DFT results

Compound; Space group; Theory; Remark; Bulk modulus [GPa]
tetragonal Rb4Li4SeSTe2; #107; DFT-PBEsol; -; 22
tetragonal Co-Ag-Al compound Co4AgAl5; #123; PET-OMat-S (machine-learned potential); -; 144
L10 FeNi; -; MACE-MPA-0 (machine-learned potential); -; 180
trigonal Ag-Cu-Al compound Ag2Cu2Al; #156; DFT-PBEsol; -; 127
cubic calcium yttrium oxide (CaY2O4); #227; MACE-MPA-0 (machine-learned potential); -; 107
hexagonal tantalum iron boride (TaFeB4); #191; PET-OMat-S (machine-learned potential); -; 268
φ-AgIn2; -; PET-OMat-S (machine-learned potential); -; 50
monoclinic hafnium zirconium cobalt arsenide (HfZrCoAs); #11; PET-OMat-S (machine-learned potential); -; 140
tetragonal strontium platinum silicide (Sr2Pt4Si3); #119; DFT-PBEsol; -; 121
Ni8Sb; I4/mmm; PET-OMat-S (machine-learned potential); -; 185
triclinic indium aluminum gallium selenide (In2AlGaSe4); #1; PET-OMat-S (machine-learned potential); -; 11
NbSnPb; Cc; PET-MAD-S 1.6 (machine-learned potential); -; 86
La4Fe3CoSn4N4; I-42m; MACE-MPA-0 (machine-learned potential); -; 88
rhombohedral Sc-Ru-Zn-Ga compound Sc4RuZnGa2; #166; DFT-PBEsol; -; 103
orthorhombic Cr-Fe-Rh compound CrFe2Rh3; #65; DFT-PBEsol; doubtful; 215
hexagonal Y-Rh-In-Al compound Y3RhIn2Al3; #189; PET-MAD-S 1.6 (machine-learned potential); -; 77
tetragonal Pt-Ag-Cu compound PtAgCu2; #123; DFT-PBEsol; -; 174
rhombohedral CdZn4SeTe4; #160; Stillinger-Weber (force field); -; 54
monoclinic Pd-Au-Al compound Pd2Au6Al; #12; PET-OMat-S (machine-learned potential); -; 136
monoclinic nickel silver tin antimonide (Ni3AgSn2Sb); #8; MACE-MPA-0 (machine-learned potential); -; 88
orthorhombic strontium magnesium chromium nitride (SrMg2CrN4); #31; SevenNet-0 (machine-learned potential); -; 85
orthorhombic CsRb3Br4F4; #38; DFT-HSE06; -; 18
tetragonal Ti-Nb-Mo-Co compound Ti5NbMo4Co2; #139; DFT-PBEsol; -; 192
tetragonal cesium silver bromide (Cs5AgBr4); #139; PET-OMat-S (machine-learned potential); -; 9